TiTaNi2Al4 [Pmm2], -3% uniaxial strain along [001] by HSE03+SOC -> volume 14.2 Å³/atom
SnAg2BeS4 [I-4, No. 82] by PET-OMat-S (machine-learned potential) -> formation energy per atom -0.45 eV atom⁻¹
Ga2NSb [Cm] by r²SCAN -> volume 19.9 Å³/atom
AlBiF6 [R-3, No. 148], at 4 GPa by PBEsol+D3 -> volume 12.1 Å³/atom
Hf2Si [I4/mcm], -1% uniaxial strain along [110] by r²SCAN -> electronic DOS in a window of about ±0.2 eV centered on the Fermi energy 0.354 states/eV per atom, strain energy Es 1.454 meV atom⁻¹, uniaxial stress (tension positive) -2.479 GPa
ZnSiO3 [P-1, No. 2] by optB88-vdW -> directionally averaged hole effective mass (harmonic mean) 2.352 m0
PbSb2O6 [C2/m] by vdW-DF2 -> formation energy per atom -1.46 eV atom⁻¹
Au2Hf3 [I4/mmm, No. 139] by PBEsol -> single-crystal elastic constant C33 175.9 GPa, single-crystal elastic constant C44 90.05 GPa, ν_VRH 0.314, longitudinal wave speed cL in a polycrystal 3.688 km s⁻¹, isotropic aggregate VS 1.922 km s⁻¹, elastic Debye temperature θD 238.2 K
Ca2SF2 [P-3m1, No. 164], +3% shear strain between [0001] and [1-100] by HSE06 -> computed energy gap 4.74 eV
MgBa2Te2Cl2 [I4/mmm, No. 139] by PBEsol -> formation energy per atom -1.70 eV atom⁻¹
Ir2ZnS4 [Fd-3m, No. 227], on the lattice of ZnIr2Se4 by r²SCAN -> computed Eg^dir 1.128 eV
RuNb2N [P-6m2, No. 187] by HSE06 -> formation energy per atom -0.47 eV atom⁻¹
ZnSrBa2 [P4mm, No. 99] by PBEsol -> electrical resistivity at 300 K 67.9 μΩ·cm
PtNiF6 [R-3, No. 148], -1.5% biaxial strain in the (10-10) plane by B1WC -> computed energy gap 3.72 eV
Ag2MgSiS4 [I-42m, No. 121], at 4 GPa by r²SCAN -> frequency of the lowest Γ-point optical mode (negative values denote imaginary frequencies) 42.00 cm^-1, mean clamped-ion dielectric constant 5.394, direction-averaged n(0) 2.322, Δn (ne − no) 0.155
TiHf2Se4Te2 [P3m1, No. 156] by rVV10 (remark: without LO-TO splitting) -> highest phonon wavenumber at q = 0 (without LO–TO splitting) 265 cm^-1
ordered Sc0.2In0.6Ga0.2N [R3m, No. 160], -0.75% biaxial strain in the (0001) plane by r²SCAN -> frequency of the lowest Γ-point optical mode (negative values denote imaginary frequencies) 50.78 cm^-1
V2CGe [R3m, No. 160] by r²SCAN -> formation energy per atom -0.53 eV atom⁻¹
Al3CuZr3Ge2 [P-62m, No. 189] by PET-MAD-S 1.6 (machine-learned potential) -> formation energy per atom -0.62 eV atom⁻¹
GaCuNi2 [P4/mmm, No. 123] by PET-OMat-S (machine-learned potential) -> Hill-averaged shear modulus GH 72.60 GPa, VRH Young's modulus 190.1 GPa, single-crystal elastic constant C11 242.6 GPa, single-crystal elastic constant C12 112.8 GPa, single-crystal elastic constant C13 143.6 GPa, single-crystal elastic constant C33 210.8 GPa
Zn5S3SeTe [Imm2] by HSE06 -> computed Eg^dir 2.099 eV, Hill-averaged shear modulus GH 30.63 GPa, VRH Young's modulus 79.48 GPa, ν_VRH 0.297, longitudinal wave speed cL in a polycrystal 4.754 km s⁻¹, isotropic aggregate VS 2.553 km s⁻¹
SiS2 [P6_322, No. 182] by N12 -> frequency of the lowest Γ-point optical mode (negative values denote imaginary frequencies) -155.7 cm^-1, mean clamped-ion dielectric constant 4.736, direction-averaged n(0) 2.176, Δn (ne − no) 0.166
ordered LaGa0.5Al0.5 [R3m, No. 160] by r2SCAN+D3(BJ) (remark: without LO-TO splitting) -> highest phonon wavenumber at q = 0 (without LO–TO splitting) 287 cm^-1
SnCu [P2/m, No. 10] by PET-MAD-S 1.6 (machine-learned potential) (remark: doubtful: it relaxed to a cell whose proportions differ from the given one's by over 8%) -> formation energy per atom 0.20 eV atom⁻¹
ZnScAsO [R-3m, No. 166] by HSE06 -> computed Eg^dir 1.160 eV
Cd6Te3S2Se [Cm, No. 8] by PBEsol -> volume 29.7 Å³/atom
Al2Hf3B4 [R32, No. 155], +1.6% uniaxial strain along [1-100] by r2SCAN+SOC -> computed energy gap 0.00 eV
AlTe [Fm-3m], +1.5% uniaxial strain along [001], other dimensions held by r²SCAN -> avg. NN distance rNN 2.920 Å, shortest center-to-vertex distance in the Al coordination polyhedron 2.920 Å, maximum first-shell Al–neighbour separation r_max 2.964 Å
Sn3Hf2S10 [P-3m1, No. 164], +3.6% shear strain between [11-20] and [0001] by rVV10 -> strain energy Es 0.878 meV atom⁻¹, shear stress τ 0.334 GPa
GaKC2O6 [R-3, No. 148], on the lattice of KAlC2O6 by r²SCAN -> ε(0) 6.5
SnPb3STeSe2 [Pmm2], +2% uniaxial strain along [100], other dimensions held by r²SCAN -> frequency of the lowest Γ-point optical mode (negative values denote imaginary frequencies) -53.78 cm^-1
CoNaF6 [R-3, No. 148], on the lattice of NaIrF6 by HSE06 -> total magnetic moment per atom 0.25 μ_B/atom